DFT results

LaAlGeO5 in C2/c, neutral La vacancy, 32-atom cell / N12 / total spin magnetic moment of the cell: 3.002 μB / largest single-site spin moment (m_max): 0.665 μB
PtAu3 in I4/mmm / DFT-r2SCAN / E_f: 0.02 eV per atom
(110) C4 Nb1 Ta1 Ti2 surface in P4mm, tetragonal, 11.0 Å film / GAM / electronic density of states near the Fermi level (within about 0.2 eV): 0.310 states/eV per atom
(001) Co1 Ni1 Si1 surface in Pnma, orthorhombic, 14.0 Å film / DFT-HSE06 / work function Φ: 4.72 eV
Cu1 Pt1 Sr1 Zn1 in R3m, rhombohedral, substitutional mercury on the zinc site, 1 in 8 / DFT-HSE06 / substitution energy: 0.49 eV
TlBC4N4 in C2/c / optB88-vdW / calculated maximum bandgap in the neighbourhood of the Fermi energy: 5.080 eV / calculated gap between the highest occupied and lowest unoccupied levels: 5.080 eV
(100) Ca1 Rh1 Si1 surface in P4/nmm, tetragonal, 8.2 Å film / DFT (LDA) / electronic density of states near the Fermi level (within about 0.2 eV): 0.578 states/eV per atom
NiCu5Al4 in P3m1, Si substituting for Al (site 1 of 4), 6.25% Si / DFT-r2SCAN (remark: doubtful) / total spin magnetic moment of the cell: 1.449 μB
Sc2 Se1 Si1 in Cmcm, orthorhombic / DFT-r2SCAN / electronic density of states near the Fermi level (within about 0.2 eV): 0.448 states/eV per atom
tetragonal silver indium disulfide, substitutional zirconium on the indium site, 12.5% Zr / DFT-HSE06 (remark: doubtful: the moment doesn't fit the electron count, so bands are partly filled on this k-mesh) / calculated maximum bandgap in the neighbourhood of the Fermi energy: 1.653 eV / calculated gap between the highest occupied and lowest unoccupied levels: 0.000 eV / total spin magnetic moment of the cell: 0.750 μB / largest single-site spin moment (m_max): 0.369 μB [lab value: undoped AgInS2 (chalcopyrite, I-42d): band gap 1.87 eV (direct)]
Al3 Co2 Nb1 in P4/mmm, tetragonal, neutral aluminum monovacancy (4-fold site), 24-atom cell / HISS / electronic density of states near the Fermi level (within about 0.4 eV): 0.242 states/eV per atom
(010) In1 La2 O6 Sc1 surface in P2_1/c, monoclinic, 11.3 Å film / r2SCAN+D3(BJ)-ATM / CBM depth below vacuum: 2.42 eV